Calculated properties

an O vacancy near the interface of SiO2 on 4H-SiC(11-20) (1.7 Å into the amorphous SiO2 from interface 2, at a site bonded to 2 Si) was studied in HSE (remark: one site in one model; one charge is only metastable; the carrier is trapped on other atoms nearby; the defect moves or rebonds away from this site; this method missed its lab check; includes rebonding), where its vertical -2-to--1 level measured from the valence band maximum of 4H-SiC equals 2.83 eV, its lattice relaxation energy following the vertical -2 → -1 transition equals 0.90 eV and its mass-weighted distortion ΔQ (-1/-2) equals 3.8 amu^½ Å.